Calculated properties

According to DD-RSH-CAM, Ta on Al's site in InAl3P4 (P-43m) (an ordered alloy) has a distance from the Ta atom to its nearest neighbour, P (charge -1) of 2.46 Å and a displacement of the Ta atom from the lattice site (charge -1) of 0.01 Å.
According to r2SCAN, Ta on Al's site in Ga3AlP4 (P-43m) (an ordered alloy) (remark: this charge state isn't settled) has a distance from the Ta atom to its nearest neighbour, P (charge -1) of 2.41 Å and a displacement of the Ta atom from the lattice site (charge -1) of 0.00 Å.